formula	case	functional	remark	result
amorphous Ga-Zn oxide (Ga:Zn = 1:5)	Zn atom (with a share of the trapped electrons; neighbours O at 1.97, 2.00 and 2.00 Å; nearest metal Zn at 2.35 Å; 4.81 Å from the defect) at interstitial H (charge -1; as a hydroxyl; nearest metals Zn at 2.4 Å, Zn at 2.5 Å, Zn at 2.6 Å, Zn at 2.6 Å and Zn at 2.8 Å)	r2SCAN meta-GGA	such values missed their lab check; a learned potential made the glass; it may ionize in a larger cell; metals trap two of the electrons, and in HSE06 such forms are almost never as stable as charge +1; includes a lasting rearrangement of the glass	C_Q(⁶⁷Zn) 5.8 MHz; electric-field-gradient (EFG) asymmetry η 0.43
amorphous ternary oxide containing indium and zinc in a mole ratio of 1 to 5	Zn atom (bonded to 3 O and 1 H; to 3 O without the defect; 1.72 Å from the defect) at two interstitial H from a split H2 (charge 0; as one H on metal and a hydroxyl; the metals nearest to either H are Zn at 1.7 Å, Zn at 1.7 Å, Zn at 2.3 Å, Zn at 2.4 Å and Zn at 2.6 Å)	HSE06 on r²SCAN geometries	such values missed their lab check; a learned potential made the glass	C_Q(⁶⁷Zn) 21.3 MHz
amorphous ternary oxide containing indium and zinc in a mole ratio of 1 to 2	Zn atom (bonded to 4 O; to 5 O without the defect; 2.21 Å from the defect) at an O vacancy (charge +2; the missing O was bonded to 1 In and 3 Zn; nearest metals Zn at 1.6 Å, Zn at 2.2 Å, Zn at 2.2 Å, In at 3.2 Å and In at 3.3 Å)	LAK on r²SCAN geometries	such values missed their lab check; a learned potential made the glass; includes a lasting rearrangement of the glass	C_Q(⁶⁷Zn) 16.7 MHz
amorphous ternary oxide containing gallium and zinc in a mole ratio of 1 to 2	Zn atom (bonded to 4 O; 3.27 Å from the defect) at an O vacancy with one H 3.9 Å away (charge -1; as H on metal; the missing O was bonded to 4 Zn; the metals nearest to the vacant site are Zn at 1.6 Å, Zn at 1.8 Å, Zn at 1.9 Å, Zn at 2.1 Å and Zn at 2.9 Å)	LAK on r²SCAN geometries	such values missed their lab check; a learned potential made the glass; it may ionize in a larger cell; metals trap two of the electrons, and in HSE06 such forms are almost never as stable as charge +1	C_Q(⁶⁷Zn) -7.9 MHz
amorphous In-Ga-Zn oxide (In:Ga:Zn = 2:1:3)	Zn atom (bonded to 4 O at 1.89 to 2.09 Å), defect-free, quenched sample 7	HSE06 on r²SCAN geometries	such values missed their lab check; a learned potential made the glass; the sign means little, as η is near 1	C_Q(⁶⁷Zn) 22.4 MHz